Calculated properties

1. tetragonal Ru₃TiNbV (space group P4mm): r²SCAN computed band gap 0.00 eV